Computed values

Q: What does SevenNet-0 (machine-learned potential) give for neutral interstitial lithium in CsLiZrF6 (P312, no. 149) (27-atom cell, from the pure elements)?
A: The ΔEf is -1.22 eV.

Q: What does PBEsol give for neutral interstitial tellurium in K2SnTeO6 (R3, no. 146) (30-atom cell, from the pure elements)?
A: The ΔEf is 3.82 eV.

Task: estimate the r²SCAN result for a thin (001)-oriented layer of RhSb (about 10 Å thick, with Ge for the outermost Sb).
Answer: work function φ 4.40 eV

Q: What does r²SCAN+D3(BJ) give for AuAsO4 (C2/c, no. 15)?
A: The atomic volume is 14.7 Å3/atom.

Task: estimate the PBEsol result for a neutral Ga-on-Cu antisite in La2Cu2Ga (C2/m) (35-atom cell) (remark: doubtful: it relaxed to a cell whose proportions differ from the given one's by over 8%).
Answer: near-Fermi-level density of states (DOS, window half-width ≈ 0.4 eV) 0.874 states/eV per atom

Task: estimate the rVV10 result for an isolated sheet of NbSeSI2 (P-1, no. 2) (1 layer).
Answer: EA 4.00 eV

Task: estimate the LDA result for CrSnO2 (P63/mmc) (remark: doubtful).
Answer: near-Fermi-level density of states (DOS, window half-width ≈ 0.4 eV) 0.227 states/eV per atom

Q: What does HSE06 give for Mg2Mn2Te3Se (Fmm2, no. 42) (remark: not the ground state)?
A: The net magnetization is 1.25 μ_B/atom.